compound	case	functional	remark	result
MgO	defect pair of a F-on-O substitution and a B-on-Mg substitution, charge -1, spin 1/2, about Cs symmetry, nucleus: O with 1 B at 1.41 Å and 5 Mg at 2.01 to 2.42 Å, 1.41 Å from the atom with the most spin	HSE	-	net p spin on the atom (in its PAW sphere) 0.058 electrons
monoclinic P21/c ZrO2 with 3.12% anion-site N doping and 1.56% of O sites vacant for charge compensation	epitaxially matched to polar-phase (001) at 0% in-plane biaxial strain, oriented to minimize its own energy, Zr32O61N2 cell	DFT-LDA	not checked against measurements	energy relative to the polar Pca21 film -39.1 meV per formula unit
the reaction H2* + Cl* → HCl* + H* on Al-terminated NiAl(100)	-	RPBE//rev-vdW-DF2	only an estimate, as no saddle converged; a reactant or product has no intact minimum	activation barrier from the separately adsorbed reactants 1.50 eV
Si	defect pair of Bi on a lattice site and Au on a lattice site, M_tot = 3 μ_B at q = +1, M_tot = 2 μ_B at q = 0, metastable state at q = 0	r²SCAN + one-dimensional multiphonon theory with HSE06 coupling	the spin is unsure; a lower electronic state was found; such values missed their lab check badly, and real capture can be far faster	direct multiphonon capture cross-section at 300 K (hole capture at charge 0) 1.1e-14 cm²